RPBE run on Ag diffusion along the Σ17 (410)[001] symmetric tilt grain boundary in fcc Cu (remark: the same calculation in r2SCAN missed its lab check) finished: Ag–V pair migration energy along [001] (Cu sites) = 1.01 eV, Ag–V pair migration energy along [1-40] (Cu sites) = 1.42 eV